Simulation summary

Q: What does r²SCAN+rVV10 give for NaCl-type BaTe?
A: The theoretical density is 5.08 g/cm^3, the E_compound − E_competing phases is -314 meV per atom and the atomisation energy per atom is 4.46 eV/atom.
Measurements on BaTe (Fm-3m) find a density of 5.13 g/cm³ (298 K) and a cohesive energy of 707 kJ/mol (heats of formation).

Task: estimate the r2SCAN meta-GGA result for trigonal Na₄WSe₄S in P3.
Answer: theoretical density 3.90 g/cm^3, E_compound − E_competing phases 91 meV per atom, atomisation energy per atom 3.45 eV/atom and total density of states (TDOS) at E_F 0.29 per eV per atom

Task: estimate the r²SCAN+rVV10 result for NaAlO2 in I-42d.
Answer: theoretical density 2.84 g/cm^3, E_compound − E_competing phases 11 meV per atom and atomisation energy per atom 5.47 eV/atom
As measured, NaAlO2 (β, Pna21) has a density of 2.693 g/cm³.

Task: estimate the r2SCAN meta-GGA result for monoclinic YbZnCl₅ in C2/m.
Answer: theoretical density 3.51 g/cm^3 and atomisation energy per atom 3.34 eV/atom

Task: estimate the r2SCAN meta-GGA result for monoclinic Ca₃NbO₅ in P2₁/c.
Answer: theoretical density 4.13 g/cm^3 and atomisation energy per atom 6.08 eV/atom

Q: What does r2SCAN meta-GGA give for trigonal BaScCo₃ in P3m1?
A: The theoretical density is 4.87 g/cm^3, the E_compound − E_competing phases is 80 meV per atom, the atomisation energy per atom is 4.13 eV/atom and the total density of states (TDOS) at E_F is 0.95 per eV per atom.

Q: What does r²SCAN+rVV10 give for Ga2SbAs3 in R3m (no spin)?
A: The theoretical density is 5.70 g/cm^3 and the atomisation energy per atom is 3.25 eV/atom.

Task: estimate the r2SCAN meta-GGA result for Ti2GeSi in Amm2.
Answer: theoretical density 5.32 g/cm^3, atomisation energy per atom 5.17 eV/atom and total density of states (TDOS) at E_F 0.306 per eV per atom

Task: estimate the r²SCAN+U result for FeGaO3 in Cm.
Answer: theoretical density 5.31 g/cm^3 and E_compound − E_competing phases 24 meV per atom
Experimentally, FeGaO3 (orthorhombic, Pna21) has a density of 5.53 g/cm³ (single crystal, X-ray density, Ga(2-x)Fe(x)O3 with x near 1, X-ray diffraction).

Q: What does r²SCAN+rVV10 give for BaTiS3 in Pnma?
A: The theoretical density is 4.15 g/cm^3, the E_compound − E_competing phases is 41 meV per atom and the atomisation energy per atom is 5.21 eV/atom.

Task: estimate the r2SCAN meta-GGA result for cubic ErMo₃ in Fm3̄m.
Answer: theoretical density 10.90 g/cm^3, E_compound − E_competing phases 329 meV per atom and total density of states (TDOS) at E_F 1.04 per eV per atom

Task: estimate the r²SCAN+U result for tetragonal Sr₂YMnO₅ in P4̄2₁m.
Answer: theoretical density 5.26 g/cm^3, E_compound − E_competing phases 62 meV per atom and total density of states (TDOS) at E_F 0.11 per eV per atom

Task: estimate the r²SCAN+U result for rhombohedral TiNb₂O₅ in R3̄.
Answer: theoretical density 5.21 g/cm^3 and E_compound − E_competing phases 83 meV per atom

Task: estimate the r2SCAN meta-GGA result for orthorhombic LaRuSiO₅ in Pbam.
Answer: theoretical density 6.21 g/cm^3, E_compound − E_competing phases 122 meV per atom and atomisation energy per atom 6.25 eV/atom

Q: What does r2SCAN meta-GGA give for cubic V₃Ni₂Ge in Fd3̄m?
A: The theoretical density is 7.36 g/cm^3, the E_compound − E_competing phases is 114 meV per atom, the atomisation energy per atom is 4.74 eV/atom and the total density of states (TDOS) at E_F is 0.55 per eV per atom.

Task: estimate the r²SCAN+U result for monoclinic Ti₂Nb₆O₁₁ in C2/m.
Answer: theoretical density 5.85 g/cm^3

Task: estimate the r²SCAN+rVV10 result for tetragonal Ni₂Cr₂Se₅ in I4/mmm.
Answer: theoretical density 6.02 g/cm^3, E_compound − E_competing phases 251 meV per atom, atomisation energy per atom 3.80 eV/atom and total density of states (TDOS) at E_F 0.49 per eV per atom

Task: estimate the r2SCAN meta-GGA result for cubic TiV₃N₄ in Pm3̄m.
Answer: theoretical density 5.84 g/cm^3, atomisation energy per atom 6.16 eV/atom and total density of states (TDOS) at E_F 0.487 per eV per atom

Q: What does r²SCAN+rVV10 give for monoclinic Bi₂ZrSnS₆ in Cm?
A: The theoretical density is 5.26 g/cm^3, the E_compound − E_competing phases is 39 meV per atom and the atomisation energy per atom is 4.14 eV/atom.

Task: estimate the r2SCAN meta-GGA result for AlSiTe3 in P-31m.
Answer: theoretical density 4.75 g/cm^3 and atomisation energy per atom 3.35 eV/atom

Q: What does r2SCAN meta-GGA give for orthorhombic CaMo₃N₅ in Pma2 (no spin)?
A: The theoretical density is 6.16 g/cm^3, the atomisation energy per atom is 5.46 eV/atom and the total density of states (TDOS) at E_F is 0.583 per eV per atom.

Q: What does r²SCAN+U give for post-perovskite Fe2O3 in Cmcm?
A: The theoretical density is 5.55 g/cm^3 and the E_compound − E_competing phases is 176 meV per atom.
When Fe2O3 (hexagonal, R-3c) is measured, the density is 5.24 g/cm³.

Task: estimate the r²SCAN+rVV10 result for trigonal NbAl₄C₄ in P3̄m1 (no spin).
Answer: theoretical density 4.07 g/cm^3, atomisation energy per atom 6.09 eV/atom and total density of states (TDOS) at E_F 0.194 per eV per atom

Task: estimate the rev-vdW-DF2 result for orthorhombic PoTeSe in Pmn2₁.
Answer: theoretical density 6.55 g/cm^3 and E_compound − E_competing phases 65 meV per atom